Calculated properties

[r²SCAN+rVV10] β-Si3N4(10-10) with 4.5 NH2 and 4.5 NH per nm², etch step (*N)SiF3 + HCl(g) → *NH + SiClF3(g) (HCl breaking the last Si-N back bond; once the site has reacted with 2 HF; the site also has a dative bond to *NH2), 1.32 nm² cell: length of the new N-H bond in the product = 1.01 Å